DFT results

strained cells' levels (r²SCAN, without spin-orbit coupling) predicts that Ga2Al4O9 [C2/c] (temperature: 300, bands: hse06, carriers: holes, doping: 19) has a holes' deformation potential of 1.5 eV.

strained cells' levels (r²SCAN, without spin-orbit coupling) gives orthorhombic SiP2 [Pnma] (temperature: 300, bands: hse06, carriers: holes, doping: 19) a holes' deformation potential of 2.2 eV.

strained cells' levels (r²SCAN, without spin-orbit coupling) gives BeICl [Immm] (temperature: 300, bands: hse06, carriers: holes, doping: 19) a holes' deformation potential of 1.5 eV.

strained cells' levels (r²SCAN, without spin-orbit coupling) gives ZnICl [P4_2/nmc] (temperature: 300, bands: hse06, carriers: holes, doping: 19) a holes' deformation potential of 1.9 eV.

strained cells' levels (r²SCAN, without spin-orbit coupling) predicts that CuAlSeS [I2_12_12_1] (temperature: 300, bands: hse06, carriers: holes, doping: 19) has a holes' deformation potential of 0.6 eV.

strained cells' levels (r²SCAN, without spin-orbit coupling) predicts that NaScS2 [R-3m] (temperature: 300, bands: hse06, carriers: holes, doping: 19) has a holes' deformation potential of 2.7 eV.

strained cells' levels (r²SCAN, without spin-orbit coupling) predicts that Ge2TeSe [P63mc] (temperature: 600, bands: hse06, carriers: holes, doping: 19) has a holes' deformation potential of 4.6 eV.

strained cells' levels (r²SCAN, without spin-orbit coupling) gives BaAlSiH [P3m1] a holes' deformation potential of 2.5 eV.

strained cells' levels (r²SCAN, without spin-orbit coupling) gives RbKPtTe2 [Imm2] (temperature: 300, bands: hse06, carriers: holes, doping: 19) a holes' deformation potential of 1.0 eV.

strained cells' levels (r²SCAN, without spin-orbit coupling) gives SrCu2O2 [I4_1/amd] (temperature: 300, bands: hse06, carriers: holes, doping: 19) a holes' deformation potential of 0.9 eV.

strained cells' levels (r²SCAN, without spin-orbit coupling) predicts that kesterite CZSiS [I-4] (temperature: 300, bands: hse06, carriers: holes, doping: 19) has a holes' deformation potential of 0.9 eV.

r²SCAN predicts that Mg2P2Se6 [P-31m] (temperature: 300, carriers: holes, doping: 19) has a holes' deformation potential of 0.8 eV and an electronic permittivity, as AMSET was given it of 5.9.

strained cells' levels (r²SCAN, without spin-orbit coupling) predicts that PZT 25/75 (Pb4ZrTi3O12) [I4mm] (temperature: 300, bands: hse06, carriers: holes, doping: 19) has a holes' deformation potential of 2.0 eV.

strained cells' levels (r²SCAN, without spin-orbit coupling) predicts that La2GeI2 [R-3m] (temperature: 300, bands: hse06, carriers: holes, doping: 19) has a holes' deformation potential of 1.6 eV.

strained cells' levels (r²SCAN, without spin-orbit coupling) gives SnGeTe2 [R3m] (temperature: 600, bands: hse06, carriers: holes, doping: 19) a holes' deformation potential of 3.2 eV.